crystal & space group & case & method & result \\
\hline
trigonal RbAgTiF6 & P312, #149 & - & AM05 & computed smallest direct gap 2.601 eV \\
triclinic KB3S5 & P1, #1 & uniaxial [010] strain of +2.4% & hybrid DFT (HSE06) & computed smallest direct gap 3.657 eV; energy relative to the unstrained cell 4.709 meV/atom; uniaxial stress, positive in tension 2.936 GPa \\